Calculated properties

We ran r2SCAN meta-GGA on Bi₂Pt₃ in #72 and found that its plasma frequency is 3.70 eV, its rms Fermi velocity is 5.83 ×10⁵ m/s, its resistivity times mean free path is 23.6 ×10⁻¹⁶ Ω m², its lowest plasma frequency is 3.13 eV, its highest plasma frequency is 4.49 eV and its resistivity times mean free path along best axis is 18.1 ×10⁻¹⁶ Ω m².
When Al₂Ba₃As₄ in #62 is calculated with r2SCAN+rVV10, the gap slope with pressure is -20.5 meV/GPa, the theoretical gap slope with log volume is 0.87 eV, the theoretical least direct gap slope with log volume is 0.87 eV and the hydrostatic bulk modulus is 42.5 GPa.